Computed values

crystal; symmetry; case; theory; remark; isotropic ⁹¹Zr hyperfine coupling a [MHz]
monoclinic zirconium dioxide; P2_1/c; Y_{Zr}-F_{O} associate, charge -1, spin 1/2, on the O site with 3 Zr at a mean 2.09 Å, about C1 symmetry, nucleus: Zr with 6 O at 2.09 to 2.30 Å and 1 F at 2.18 Å, with the most spin; DD-PBE0 on HSE06 geometries; "hardly checked against measurements for such a metal; much of the isotropic part may be the PAW potential's error; the isotropic part is numerically unsure by about 3 MHz; the orbital term is left out, and may be large; the isotropic part lacks core polarization"; 60.4
HfZrO4; Pc; Ti on Hf's site next to Y on Hf's site, polar orthorhombic phase, Hf and Zr in alternate (001) planes, charge 0, spin 1/2, about C1 symmetry, nucleus: Zr with 7 O at 2.03 to 2.29 Å, 2.27 Å from the atom with the most spin; r2SCAN on HSE06 geometries; "hardly checked against measurements for such a metal; a lower, rearranged state exists; the isotropic part is numerically unsure by about 3 MHz; the isotropic part lacks core polarization; in a test radical the isotropic part was over 25% off the all-electron value"; 4.85